Simulation summary

Q: What does r2SCAN give for an O vacancy with 2 La in place of Hf and Zr beside it near the interface of orthorhombic Hf0.5Zr0.5O2(100) on amorphous SiO2 (0.3 Å into the orthorhombic Hf0.5Zr0.5O2 from interface 1) (remark: one site in one model; not checked against measurements)?
A: The passivation reaction energy (negative if exothermic) exchanging atoms with double hcp La, hcp Hf and hcp Zr (Fermi level at mid-gap of orthorhombic Hf0.5Zr0.5O2) is 0.82 eV.